DFT results

| crystal | symmetry | system | functional | remark | result |
|---|---|---|---|---|---|
| gas-phase dissociative ionization e⁻ + ZrCp(NH2)3 → Zr(NH2)3⁺ + Cp + 2 e⁻ | - | - | PBE0-D3(BJ)//ωB97X-D3(BJ) | not checked against measurements | thermochemical threshold energy at 0 K 9.71 eV |
| Al(111)/w-Al0.67Sc0.33N(0001)/Al(111) capacitor in short circuit | - | 8 cation planes thick, ordered alloy with zigzag chains of the rarer cation, fcc Al strained to fit the film, abrupt single-domain model, with 1/3 N added for each outermost cation at its top interface, polarized away from the top interface | r2SCAN+rVV10 | not checked against measurements | mean out-of-plane polar cation-anion offset in the bulk 0.50 Å |
| 4H-silicon carbide | P63mc | Ca_Si, on the quasi-cubic site of Si, net spin 1 μB at charge +1 and 2 μB at charge 0 | HISS | the spin is unsure; may be a broken-symmetry spin state; such barriers missed their lab check, and real ones can be far lower | Marcus capture barrier (hole capture at charge 0) 0.09 eV |
| gaseous dichloro(methyl)aluminium (AlMeCl2) | - | Al atom (bonded to C and 2 Cl), isolated molecule | PBEsol ΔSCF on r2SCAN+rVV10 geometries | its lab check passed, but lacked some of these elements | core-level Al 2p3/2 binding-energy shift (relative to Al bonded to 3 Cl in gaseous AlCl3) -1.02 eV |
| one He atom on free-standing monolayer h-BN with a four-atom hole (one N and its three neighbours) whose 6 rim atoms are replaced by O | - | - | transition-state theory on HSE06-D3(BJ) on r2SCAN+rVV10 geometries | not checked against measurements; rough, by a factor of ten or more; no tunnelling | log10 of the rate of crossing the barrier through the sheet in s⁻¹ (per opening, from the gas at 1 bar, 25 °C) 5.3; log10 of the rate of crossing the barrier through the sheet in s⁻¹ (per opening, from the gas at 1 bar, 400 °C) 6.4 |
| bare (110) face of tungsten | - | reaction Hf(NEtMe)4 → Hf(NEtMe)3* + NEtMe* (Hf(NEtMe)4 = tetrakis(ethylmethylamido)hafnium) at a full inhibitor layer of ethanol (bound by EtOH → C2H5O* + ½ H2; 6.7 per nm²), 1.48 nm² cell | optB88-vdW//r2SCAN+rVV10 | not checked against measurements; from a constrained structure, not a true saddle; the inhibitors move aside, over an unknown barrier | transition-state energy (relative to the separated reactants) 4.80 eV; activation barrier (from the adsorbed state) 5.80 eV; shift of the transition-state energy by the inhibitor (inhibited less uninhibited surface, each at its best site) 7.48 eV |
| hexagonal boron nitride | - | Ru_B | G₀W₀@r2SCAN + r2SCAN+rVV10 relaxation energies | less sure for a partly filled d or f shell; a charge may not be stable; an unsure finite-size correction; the host's gap may be too narrow; not converged with the cell's size; not checked against measurements | transition level above valence band (+2/+1) 0.37 eV; transition level above valence band (-2/-3) 5.98 eV |
| a-HfO2 with Ru(0001) top and bottom electrodes | - | Hf atom (bonded to 5 O at 2.09 to 2.21 Å and 1 Ru at 2.69 Å; 2.5 Å into the amorphous HfO2 from the electrode's outer plane) in a stack | r2SCAN meta-GGA | one small model of the interface; the stack has a lower, rebuilt form | Bader charge of Hf (ground state) 2.48 e; gain of electrons on the atom with a core hole (in the bands within about 1 eV of the Fermi level) 0.30 |
| SiO2(101) (α-cristobalite, single SiOH: 4.9 nm⁻²) | - | surface O atom (bonded to H and Si, and to Nb of the adsorbate; donating an H bond to O; 0.2 Å below the adsorbate-free surface's top heavy atom) beside intact adsorbed NbCl5, coverage 0.61 per nm² | HSE06 ΔSCF on r2SCAN+rVV10 geometries | its lab check passed, but had no case like this | core-level O 1s binding energy (from the vacuum level of the adsorbate-free surface, calibrated to one measured line) 539.09 eV; core-level O 1s binding-energy shift (relative to the substrate's own line) 1.14 eV |
| cristobalite-like germanium diselenide | I-42d | C_Se | r2SCAN+rVV10 with HSE06 band edges | - | zero phonon line (hole capture at charge -2) 1.48 eV; relaxation energy (hole capture at charge -2) 0.31 eV; mean phonon energy (hole capture at charge -2) 30 meV; lower bound on the Huang Rhys factor (hole capture at charge -2) 10.2; classical barrier to nonradiative capture (hole capture at charge -2) 1.11 eV; emission width at 300 K (hole capture at charge -2) 0.31 eV |
| non-crystalline Ga2O3 | - | O atom (bonded to 3 Ga; 2.70 Å from the defect) at an O vacancy holding two H (charge 0; as two H on metals; the missing O was bonded to 4 Ga; nearest metals Ga at 1.8 Å, Ga at 2.1 Å, Ga at 2.2 Å, Ga at 2.3 Å and Ga at 3.2 Å) | r2SCAN meta-GGA | such values missed their lab check; a learned potential made the glass | quadrupole coupling C_Q of ¹⁷O 5.99 MHz; field-gradient asymmetry η 0.39 |
| InGaZnO4 in a low-density amorphous state at 5.53 g/cm³ | - | In atom (bonded to 4 O and 1 H; to 5 O without the defect; 1.92 Å from the defect) at an O vacancy holding one H (charge -1; as H on metal; the missing O was bonded to 3 In and 1 Ga; nearest metals Zn at 1.4 Å, In at 1.8 Å, In at 2.3 Å, Ga at 3.0 Å and Ga at 3.5 Å) | r2SCAN meta-GGA | such values missed their lab check, which had only other elements; a learned potential made the glass; metals trap two of the electrons, and in HSE06 such forms are almost never as stable as charge +1; includes a lasting rearrangement of the glass; the sign means little, as η is near 1 | quadrupole coupling C_Q of ¹¹⁵In 235 MHz; field-gradient asymmetry η 0.92 |
| gallium nitride (GaN) | - | Ag_Ga, charge -2 | DFT (PBEsol) | - | on-site force constant of Ag (softest direction) 5.5 eV/Å²; on-site force constant of Ag (intermediate direction) 5.5 eV/Å²; on-site force constant of Ag (stiffest direction) 7.6 eV/Å² |
| rutile TiO2 | - | (110) film clamped to the lattice of RuO2, space group Cmm2, the ideal rutile cell's axes a ≤ b, single domain at 0 K and fixed strain | DFT (PBEsol) | the same calculation in r2SCAN+rVV10 missed its lab check; the cell is polar, so this may be a frozen ferroelectric's response; undoped rutile TiO2 comes out much too soft | mean static permittivity 98.3; static permittivity normal to the film 144; static permittivity along a 112; static permittivity along b 112; static permittivity along c 71.8 |
| SiH4 on Mo(110) with 4.5 preadsorbed N(CH3)2 per nm² | - | 1.12 nm² cell | rev-vdW-DF2 | the layer rearranges into a higher form than its reference, and a lower one may exist; an adsorbed state may be short-lived; it may split as it lands | shortest bond from adsorbate Si to surface Mo 2.47 Å; shortest bond from adsorbate H to surface Mo 1.82 Å; longest Si-H bond length within the adsorbate 1.76 Å |
| CpH adsorbed on Ru/Si-terminated CsCl-type RuSi(110) | - | - | RPBE//rev-vdW-DF2 | the same calculation in rev-vdW-DF2 missed its lab check | adsorption energy (negative if bound) -0.10 eV; formation energy (against CH4(g) and H2(g)) 6.40 eV |
| H2 bound to hydroxylated monoclinic HfO2(-111), areal OH densities: terminal 2.3/nm², bridging 2.3/nm² | - | coverage 0.76 per nm², intact | ωB97M-V//r2SCAN+rVV10 | not checked against measurements | adsorption energy (negative if bound) -0.21 eV |
| thermal ALD of NiAl on Al/Ni-terminated NiAl(110) from Ni(CO)4, then Al(CH3)3 | - | doses: 10 Pa for 2 s then 100 Pa for 10 s, with 5 s purges | a mean-field microkinetic model on rev-vdW-DF2 (worse than guessing on published processes) | this model missed its lab check; growth from the precursor alone may be false; the model has no sink for the precursor's carbon, so any that stays limits growth; saturation is unsure, as dense layers rebuild the surface; no growth of NiAl, with solid C favoured; that may be false, as this functional puts deposition too far uphill | net Al growth per cycle (100 °C) 0.00 atoms/nm²; net Ni growth per cycle (100 °C) 0.00 atoms/nm²; net Al growth per cycle (200 °C) 0.00 atoms/nm²; net Ni growth per cycle (200 °C) 0.00 atoms/nm² |
| YZn5 | P6/mmm | r2SCAN structure | r2SCAN+SOC + Boltzmann transport with a constant relaxation time | the same calculation in r2SCAN missed its lab check on Hall coefficients for a constant mean free path | ordinary weak-field Hall coefficient at 295 K (negative if electron-like) (field along a) 2.19 ×10⁻¹⁰ m³/C; ordinary weak-field Hall coefficient at 295 K (negative if electron-like) (field along c) 3.51 ×10⁻¹⁰ m³/C; ordinary weak-field Hall coefficient at 295 K (negative if electron-like) (averaged over directions) 2.63 ×10⁻¹⁰ m³/C |
| copper (Cu) | Fm-3m | step along [1-12] on the (110) surface, unreconstructed, one layer high, from the vicinal (13 11 -1) surface with terraces 12.4 Å wide | LDA on rescaled PBEsol geometries | rough, as it depends on the slab's thickness; such dipoles came out smaller than the few measured ones | step dipole moment per period (positive if it lowers the work function) 0.029 D |
| the reaction RuH(PF2)2* → RuH(PF2)* + PF2* on Ru(0001) | - | - | harmonic transition-state theory on optB88-vdW//rev-vdW-DF2 | the same calculation in rev-vdW-DF2 missed its lab check on barriers; an earlier saddle may be higher | log10 of the forward rate constant in s⁻¹ (200 °C) 7.5; log10 of the forward rate constant in s⁻¹ (300 °C) 8.3; log10 of the forward rate constant in s⁻¹ (400 °C) 8.9; log10 of the backward rate constant in s⁻¹ (300 °C, per site at unit coverages) 8.1 |
| Si3N4(0001) (β phase, NH2: 6.0 nm⁻², NH: 6.0 nm⁻²) | - | N atom (in Cl2H3HfN2; bonded to 2 H, N and Hf) of the adsorbed product of the step N-HfCl3* + N2H4 → N-HfCl2(NHNH2)* + HCl (earlier: HfCl4 binds at N-H and loses Cl as HCl), coverage 0.67 per nm² | r2SCAN+rVV10 | the product may have lower forms | shortest bond length N-H 1.01 Å; longest bond length N-H 1.02 Å; bond length N-N 1.44 Å; bond length N-Hf 2.30 Å; height above the adsorbate-free surface's top heavy atom 2.6 Å |
| the reaction SiF2I2* → SiF2I* + I* on Si-terminated Mo3Si(110) | - | - | harmonic transition-state theory on optB88-vdW//rev-vdW-DF2 | the same calculation in rev-vdW-DF2 missed its lab check on barriers; the barrier may be too low, as DFT didn't follow the whole path | log10 of the forward rate constant in s⁻¹ (200 °C) 12.2; log10 of the forward rate constant in s⁻¹ (300 °C) 12.2; log10 of the forward rate constant in s⁻¹ (400 °C) 12.2; log10 of the backward rate constant in s⁻¹ (300 °C, per site at unit coverages) 6.3; log10 of the reaction probability per collision from the gas (300 °C) 0.0 |
| isolated F⁰–Ru⁰ atom pair | - | lowest electronic state found | scalar-relativistic r2SCAN | - | energy of the next electron configuration found above the lowest (0.2 Å apart) 0.44 eV; energy of the next electron configuration found above the lowest (0.6 Å apart) 0.11 eV; energy of the next electron configuration found above the lowest (0.7 Å apart) 0.39 eV; energy of the next electron configuration found above the lowest (0.8 Å apart) 0.51 eV; energy of the next electron configuration found above the lowest (0.9 Å apart) 0.46 eV; energy of the next electron configuration found above the lowest (1 Å apart) 0.32 eV |
| amorphous AlF3 | - | reaction Al(Me2amd)2* + F* → Al vacancy + AlF(Me2amd)2(g) (Me2amd = N,N'-dimethylacetamidinate) at a top Al atom (originally bonded to 5 F), 1.39 nm² cell | rev-vdW-DF2//r2SCAN+rVV10 | not checked against measurements; one site of one small amorphous model | desorption energy of the etch product 3.91 eV |
| rhodium aluminide (RhAl) | Pm-3m | off-center C on Rh's site | PBEsol + defect scattering theory | not checked against measurements; may not be converged with the cell's size | residual resistivity in the dilute limit 36.0 μΩ cm per at.% |
| NEt3 adsorbed on diamond(100)-(2×1), with one H on each dimer atom | - | coverage 0.99 per nm², intact | r2SCAN+rVV10 | not checked against measurements | adsorption energy (negative if bound) -0.50 eV |
| reaction RuClBr3(g) → RuClBr2(g) + Br(g) | - | - | CCSD(T)//ωB97X-D3(BJ) | not checked against measurements; some of this molecule's thresholds have a large triples correction | bond dissociation energy at 0 K 1.98 eV |
| non-crystalline Al2O3 with 7.2 surface OH groups per square nanometer | - | reaction O-H* + HfCpCl3 → O-HfCl3* + CpH (HfCpCl3 = trichloro(cyclopentadienyl)hafnium), 1.11 nm² cell | ωB97M-V//r2SCAN+rVV10 | r2SCAN+rVV10 missed its lab check on barriers; a higher saddle may lie on the way; one patch of a glass that a learned potential made; other bonds change too; the slab has a lower form | transition-state energy (relative to the separated reactants) -0.58 eV |
| isolated Ar⁰–La⁰ atom pair | - | lowest electronic state found, relative to the separate atoms | scalar-relativistic CCSD(T) | not checked against measurements | interaction energy (2.8 Å apart) 0.377 eV; interaction energy (3 Å apart) 0.223 eV; interaction energy (3.25 Å apart) 0.138 eV; interaction energy (3.5 Å apart) 0.094 eV |
| polar orthorhombic (Pca21) ZrO2 with Ge on 3.12% of the cation sites | - | stress-free, one quasi-random Zr31GeO64 cell, uniform polarization reversal with the polar and spacer layers swapping roles | DFT-LDA | the same calculation in r2SCAN+rVV10 missed its lab check; real films switch at far lower fields | intrinsic coercive field from the path's steepest slope (forward) 8.9 MV/cm; intrinsic coercive field from the path's steepest slope (backward) 9.0 MV/cm |
| bixbyite indium(III) oxide | - | F_O–v_In, charge -1, spin 1/2, on the In site with 6 O at a mean 2.19 Å, about C1 symmetry, nucleus: In with 6 O at 2.11 to 2.27 Å, 2.27 Å from the atom with the most spin | DD-PBE0 on HSE06 geometries | this charge is never the stable one; the sign means little, as η is near 1 | quadrupole coupling eQVzz/h of ¹¹⁵In -202 MHz |